DFT results

Zr₂Nb₂WC₅ in Cm, neutral Zr vacancy (site 1 of 2), 30-atom supercell / TM / electronic density of states near the Fermi level (within about 0.4 eV): 0.281 states/eV per atom
Zr3AlC2 MAX phase in P63/mmc, Ga substituting for Al, 1 in 6 / N12 / electronic density of states near the Fermi level (within about 0.4 eV): 0.314 states/eV per atom
Mg4Pd3 in R-3, Li substituting for Pd, 1 in 12 / DFT-LDA (remark: doubtful) / electronic density of states near the Fermi level (within about 0.4 eV): 0.384 states/eV per atom
CeScSb in I4/mmm, neutral Sc vacancy, 30-atom cell / GGA-PBEsol / electronic density of states near the Fermi level (within about 0.4 eV): 3.669 states/eV per atom / spin polarisation near the Fermi level: 53.01 % / total magnetic moment per cell: 13.2 μ_B / largest local spin magnetic moment μ_spin: 0.875 μ_B
NbVW in Imma / GGA-PBEsol / electronic density of states near the Fermi level (within about 0.4 eV): 0.580 states/eV per atom
PtPdIn in C2/m / mBEEF / electronic density of states near the Fermi level (within about 0.4 eV): 0.364 states/eV per atom
Y₄SiSb₂ in I4̄2d, Pb replacing Sb, sublattice concentration 1/8 / r²SCAN / electronic density of states near the Fermi level (within about 0.4 eV): 0.746 states/eV per atom
Y₆C₂PS₃ in C2/m / r²SCAN+SOC / electronic density of states near the Fermi level (within about 0.4 eV): 0.167 states/eV per atom
HfNb₂Mo₈ in C2/m, Pb replacing Nb, doped with 25% lead / GGA-PBEsol / electronic density of states near the Fermi level (within about 0.4 eV): 0.655 states/eV per atom
ScPd7Ga2 in I4/mmm / GGA-PBEsol / electronic density of states near the Fermi level (within about 0.4 eV): 0.262 states/eV per atom
BaMgAuZn in R3m, neutral Mg-on-Au antisite defect, 32-atom supercell / GGA-PBEsol / electronic density of states near the Fermi level (within about 0.4 eV): 0.605 states/eV per atom
In₃Al₃N₄As₂ in Cm, neutral N vacancy (next to 3 Al), 36-atom supercell / GGA-PBEsol / electronic density of states near the Fermi level (within about 0.4 eV): 0.165 states/eV per atom
Pt₂Ni₈Ga in C2/m / GGA-PBEsol / electronic density of states near the Fermi level (within about 0.4 eV): 1.415 states/eV per atom / spin polarisation near the Fermi level: -31.99 % / largest local spin magnetic moment μ_spin: 0.466 μ_B
Mg2NbIn in P4/mmm, neutral Mg-on-In antisite, 32-atom cell / vdW-DF2 / electronic density of states near the Fermi level (within about 0.4 eV): 0.451 states/eV per atom
Ti4PdS8 in C2/m, Cl substituting for S (site 1 of 3), 1 in 16 / r²SCAN / electronic density of states near the Fermi level (within about 0.4 eV): 0.412 states/eV per atom
TiFe2Co5 in I4/mmm / r²SCAN (remark: doubtful) / electronic density of states near the Fermi level (within about 0.4 eV): 0.716 states/eV per atom / spin polarisation near the Fermi level: -21.56 % / largest local spin magnetic moment μ_spin: 3.056 μ_B
LaScGa₂ in P4/mmm, Hf replacing La, sublattice concentration 1/8 / HSE / electronic density of states near the Fermi level (within about 0.4 eV): 0.447 states/eV per atom
SrRuIrSi2 in I-4m2, Ag substituting for Ru, 1 in 5 / OFR2 / electronic density of states near the Fermi level (within about 0.4 eV): 0.373 states/eV per atom
W2Ru3Co3 in P-6m2 / HSE / electronic density of states near the Fermi level (within about 0.4 eV): 0.473 states/eV per atom
ZrTiV2N4 in R-3m / optB88-vdW / electronic density of states near the Fermi level (within about 0.4 eV): 0.663 states/eV per atom
SrLaCu₂As₂ in P3̄m1, Ba replacing Sr, sublattice concentration 1/4 / SG4 / electronic density of states near the Fermi level (within about 0.4 eV): 0.401 states/eV per atom
TaNb₂WC₃ in R3m, neutral W-on-Ta antisite defect, 28-atom supercell / MS1 / electronic density of states near the Fermi level (within about 0.4 eV): 0.413 states/eV per atom
Ti₂WAl in Fm3̄m, Nb replacing Ti, sublattice concentration 1/16 / rev-vdW-DF2 / electronic density of states near the Fermi level (within about 0.4 eV): 0.678 states/eV per atom
Ti₄MnCu in P4/mmm / optPBE-vdW / electronic density of states near the Fermi level (within about 0.4 eV): 1.330 states/eV per atom
HfNiAl5 in P4/mmm, neutral H interstitial, 28-atom cell / r²SCAN+rVV10 / electronic density of states near the Fermi level (within about 0.4 eV): 0.305 states/eV per atom
Nb₄Ru in R3̄m / GGA-PBEsol / electronic density of states near the Fermi level (within about 0.4 eV): 0.671 states/eV per atom
Cu15In4 in P4/mmm / r²SCAN / electronic density of states near the Fermi level (within about 0.4 eV): 0.300 states/eV per atom
cubic Laves phase TaCr₂, Ir replacing Cr, sublattice concentration 1/16 / r²SCAN / electronic density of states near the Fermi level (within about 0.4 eV): 1.049 states/eV per atom
Y3CuO in Cmcm, neutral Cu vacancy, 30-atom cell / r²SCAN+rVV10 / electronic density of states near the Fermi level (within about 0.4 eV): 0.771 states/eV per atom
YPd₇ in Fm3̄m, neutral Y vacancy, 32-atom supercell / r²SCAN+SOC (remark: doubtful) / electronic density of states near the Fermi level (within about 0.4 eV): 1.126 states/eV per atom
SnTe3 in P4/mmm, In substituting for Sn, 1 in 8 / HSE / electronic density of states near the Fermi level (within about 0.4 eV): 0.430 states/eV per atom
W₂NCl₈ in P1̄, F replacing Cl (site 4 of 4), sublattice concentration 1/24 / DFT-LDA / electronic density of states near the Fermi level (within about 0.4 eV): 0.587 states/eV per atom